DFT results

With r2SCAN+rVV10, we obtain for a Cl atom (bonded to H, and to W of the surface) of intact adsorbed HCl on bare W(110) slab (surface coverage 0.88 nm⁻²) (remark: at best metastable, as a reacted form is lower) an internuclear distance of the chlorine-hydrogen bond of 1.29 angstrom, a d(Cl–W_surf) of 2.67 angstrom and a height relative to the topmost heavy atom of the surface before adsorption of 2.7 angstrom.